Within DD-RSH-CAM, KCaSb (space group #129) is found to have a calculated Eg (direct) of 2.531 eV.

ordered Sn0.125Si0.875 (space group #38) (+2.25% axial strain in the [001] direction) was studied in mTASK, where its calculated Eg (direct) equals 1.120 eV.

Within HSE, cesium bismuth bromide perovskite (+3% equibiaxial strain in (0001)) is found to have a calculated Eg (direct) of 3.299 eV, a strain energy of 3.205 meV per atom and an average in-plane stress (tensile positive) of 0.381 GPa. In experiments on unstrained Cs3Bi2Br9 (P-3m1), the band gap is 2.5 eV.

Within HSE, RbAgGe2 (space group #123) is found to have a calculated Eg (direct) of 1.247 eV.